Ir3Co4Rh (#99), at 4.5 GPa; r²SCAN; calculated E_gap 0.0 eV